Task: estimate the optB88-vdW result for a (100)-oriented surface of monoclinic CdK2Cl4 [C2/m, No. 12] (film thickness 22.9 Å).
Answer: calculated E_gap 3.59 eV

Q: What does r2SCAN give for orthorhombic Cd6Sn2TeSSe6 [Amm2, No. 38]?
A: The calculated E_gap is 0.00 eV.